DFT results

HSE06 run on wurtzite GaN in P6₃mc, no. 186, Al substituting for Ga neighboring a Ga-site vacancy (Al_Ga–V_Ga), charge -2, spin 1/2, about C1 symmetry, nucleus: Ga with 4 N at 1.92 to 1.95 Å, 1.93 Å from the atom with the most spin (remark: the isotropic part lacks core polarization) finished: principal ⁶⁹Ga hyperfine value (smallest in size) = -90.6 MHz, principal ⁶⁹Ga hyperfine value (middle in size) = -98.5 MHz, principal ⁶⁹Ga hyperfine value (largest in size) = -102 MHz